DFT results

Q: What does r²SCAN+rVV10 on r²SCAN geometries give for cleavage along a (111) plane doped with Hf at Al sites in Al (space group Fm-3m) (hafnium sheet concentration 3.63/nm², equivalent to 1 in every 4 primitive planar cells, neutral supercell, split at an interlayer distance of 2.30 Å) (remark: the same calculation in r2SCAN missed its lab check)?
A: The change in relaxed cleavage energy per hafnium atom (energy of segregation from the crystal to the cleaved surface, negative means embrittlement) is 0.32 eV and the relaxed (W_sep − W_sep,pure)/W_sep,pure is 8.3 %.